When a (0 1 0)-oriented surface of InS (No. 58) (10.7-Å-thick slab) is calculated with DFT-PBE, the average distance from each atom to its closest neighbor is 2.579 Å, the vertical distance between the film's topmost and bottommost nuclei is 7.838 Å and the minimum nearest-neighbour distance is 2.571 Å.
We ran DFT-PBEsol on a (1 1 0)-oriented surface of HfTa2C3 (No. 139) (9.0-Å-thick slab) and found that its average distance from each atom to its closest neighbor is 2.155 Å, its vertical distance between the film's topmost and bottommost nuclei is 6.862 Å and its minimum nearest-neighbour distance is 2.051 Å.